Calculated properties

- SnSi7 (R3m), neutral Sn-on-Si antisite defect (Sn_Si) (site 4 of 7), 32-site supercell: PBE mean outward shift of the defect site's first shell of neighbours 0.151 Å, largest shift of a host atom 0.172 Å
- HfZrN2 (P-6m2), neutral Zr vacancy, 36-atom cell: PBEsol mean outward shift of the defect site's first shell of neighbours 0.092 Å, largest shift of a host atom 0.094 Å
- CuAu-ordered GaAlAs2 (P-4m2), neutral Al vacancy, 32-atom cell: LDA mean outward shift of the defect site's first shell of neighbours -0.269 Å, largest shift of a host atom 0.286 Å
- InGa2P2Sb (I-4m2), neutral Sb vacancy (V_Sb), 30-site supercell: PBEsol mean outward shift of the defect site's first shell of neighbours -0.488 Å, largest shift of a host atom 0.591 Å